Calculated properties

r2SCAN meta-GGA run on zinc-blende Ge0.5Si0.5, point defect Pt_Si, ordered model, charge q = 0 (remark: rough, as its electronic state depends on the k-points) finished: shortest Pt–Ge interatomic distance = 2.39 Å, d(Pt–Ge) for the 2nd–4th nearest Ge atoms = 2.41 Å